DFT results

| compound | symmetry | system | functional | result |
|---|---|---|---|---|
| L21 ZnCo<sub>2</sub>Ge(110) slab | - | t<sub>film</sub> = 6.0 Å | PBEsol | surface energy 1.69 J/m2 |
| LuSi<sub>2</sub>NbO<sub>8</sub> | I-4m2 | - | HSE06 | computed band gap 4.36 eV |